GeSn₂N₄ (P2₁/m, No. 11) was studied in TPSS, where its CBM effective mass equals 0.12 m0.
Pb₂RbO₆I (Fm-3m, No. 225) was studied in PBEsol, where its CBM effective mass equals 0.37 m0.
Within r2SCAN, KCaCO3F (P-6m2) (-1% biaxial strain in the (0001) plane) is found to have a CBM effective mass of 0.61 m0.
Ir₂MgO₄ (Fd-3m, No. 227) (biaxial ε_∥ = +3%, (001) plane) was studied in mBJ (remark: doubtful), where its CBM effective mass equals 0.79 m0.
Within revPBE, NaCsF₂ (P4/mmm, No. 123) is found to have a CBM effective mass of 0.54 m0.
Ta₂LiKO₆ (C2, No. 5) (biaxial ε_∥ = +2%, (010) plane) was studied in LDA, where its CBM effective mass equals 1.84 m0.
Within PBE+U, Ti₂ZrPb₃O₉ (Cmm2, No. 35) (strained +4.5% in shear between [010] and [100]) is found to have a CBM effective mass of 0.35 m0.
monoclinic NiP₂ (biaxial ε_∥ = -0.8%, (100) plane) was studied in PBEsol (remark: doubtful: the gap is so narrow that the bands may be inverted), where its CBM effective mass equals 0.09 m0.
GaIn₄P₅ (Imm2, No. 44) was studied in PBE, where its CBM effective mass equals 0.04 m0.
W3MoSe4Te4 (Cm) was studied in PBE+D3(BJ) (remark: doubtful), where its CBM effective mass equals 0.48 m0.
Within PBEsol, BaAg2O2 (I41/amd) (+1% biaxial strain in the (110) plane, other dimensions held) (remark: doubtful: the differences between the cells may be largely numerical noise or rounding) is found to have a CBM effective mass of 0.94 m0.
Within PBEsol, NbYO₄ (P2₁, No. 4) is found to have a CBM effective mass of 1.50 m0.
Within PBE, AlB₂N₃ (Cmc2₁, No. 36) (pressure: 4 GPa) is found to have a CBM effective mass of 0.88 m0.
Within r2SCAN+D3(BJ)-ATM+SOC, an atomically thin sheet of CaHBr is found to have a CBM effective mass of 0.58 m0.
YLaMgO₄ (I4mm, No. 107) was studied in SCAN, where its CBM effective mass equals 0.54 m0.
Within PBEsol, Hf₂GeSiO₈ (I-4, No. 82) (under uniaxial strain of +1.5% in the [100] direction) (remark: doubtful) is found to have a CBM effective mass of 1.21 m0.
VTa₃O₁₀ (Pm, No. 6) (pressure: 9 GPa) was studied in WC (remark: doubtful), where its CBM effective mass equals 1.22 m0.
YGa2Al3N6 (P3m1) (+2% biaxial strain in the (11-20) plane) was studied in GLLB-SC, where its CBM effective mass equals 0.26 m0.
NaKCl₂ (P-3m1, No. 164) (biaxially strained by +1.5% in the (0001) plane, cell otherwise fixed) was studied in TASK, where its CBM effective mass equals 0.49 m0.
Al₃InP₂As₂ (Pm, No. 6) was studied in PBE+D3(BJ), where its CBM effective mass equals 0.33 m0.
TaAlLa₂O₇ (Cmmm, No. 65) was studied in PBE, where its CBM effective mass equals 0.29 m0.
Within PBE, SrCsBr₃ (Pnma, No. 62) (under uniaxial strain of -2.25% in the [010] direction) is found to have a CBM effective mass of 0.34 m0.
SnPbO₂ (Cmc2₁, No. 36) (pressure: 4.5 GPa) was studied in rVV10, where its CBM effective mass equals 0.23 m0.
AlGaInN₃ (Imm2, No. 44) was studied in r2SCAN+D3(BJ), where its CBM effective mass equals 0.18 m0.